First-principles data

| Compound | Case | Functional | Remark | Result |
|---|---|---|---|---|
| Mo_Ni in NiSi2(111) (Si-terminated, site depth 3.8 Å) | - | rev-vdW-DF2 | this method missed its lab check on pure metals | E_f(Mo_Ni) vs. solid Mo and FM bulk Ni 1.90 eV |
| Sn in place of one W atom 3.1 Å below the W(100) surface | - | RPBE on rescaled rev-vdW-DF2 geometries | the same calculation in rev-vdW-DF2 missed its lab check on pure metals | Sn-for-W substitution energy vs. α-Sn(s) and W(s) 1.83 eV; segregation energy relative to the equivalent site 4.6 Å below the surface (negative if this site is favored) -0.43 eV |
| Ni in place of one Si atom in the top plane of the Si-terminated MnP-type RhSi(011) surface | shortest axis b, longest axis c | r2SCAN+rVV10 on rescaled rev-vdW-DF2 geometries | the same calculation in rev-vdW-DF2 missed its lab check on pure metals | ΔE_subst with ferromagnetic Ni(s) as source and Si(s) as sink 2.50 eV; segregation energy relative to the equivalent site 4.2 Å below the surface (negative if this site is favored) -0.38 eV |
| F in place of one Rh atom 2.2 Å below the stepped Rh(211) surface | - | RPBE on rescaled rev-vdW-DF2 geometries | the same calculation in rev-vdW-DF2 missed its lab check on pure metals | ΔE for host + HF(g) → host with F replacing one Rh + ½ H2(g) + Rh(s) 3.59 eV; segregation energy relative to the equivalent site 4.5 Å below the surface (negative if this site is favored) -0.28 eV |
| one Ti atom filling a monovacancy 1.9 Å beneath the Pd(100) surface | - | rev-vdW-DF2 | this method missed its lab check on pure metals | substitution energy of Ti for Pd relative to bulk Ti and bulk Pd -3.54 eV; segregation energy relative to the equivalent site 3.9 Å below the surface (negative if this site is favored) -0.18 eV |
| As in place of one Mo atom 0.7 Å below the Mo(111) surface | - | RPBE on rescaled rev-vdW-DF2 geometries | the same calculation in rev-vdW-DF2 missed its lab check on pure metals | substitution energy E_sub with AsH3 gas minus 3/2 H2 as the As reservoir and solid Mo as the Mo reservoir -1.34 eV; segregation energy relative to the equivalent site 5.2 Å below the surface (negative if this site is favored) -1.73 eV |
| Br in place of one Sc atom 4.9 Å below the Al/Sc-terminated Al3Sc(111) surface | Br relaxes off the site | r2SCAN+rVV10 on rescaled rev-vdW-DF2 geometries | the same calculation in rev-vdW-DF2 missed its lab check on pure metals | ΔE for host + HBr(g) → host with Br replacing one Sc + ½ H2(g) + Sc(s) 5.09 eV |
| NiSi(010) slab with one P atom substituted at the Ni site 1.6 Å below its Ni/Si-terminated surface | lattice constants ordered b < a < c, phosphorus displaced from the site upon relaxation | rev-vdW-DF2 | this method missed its lab check on pure metals; a host atom moved far off its site; metastable, as the impurity lies over 1 eV lower away from the site | P_Ni defect formation energy with chemical potentials from gas-phase PH3 minus 3/2 H2 for P and the ferromagnetic elemental solid for Ni 1.51 eV; segregation energy relative to the equivalent site 5.0 Å below the surface (negative if this site is favored) -1.09 eV |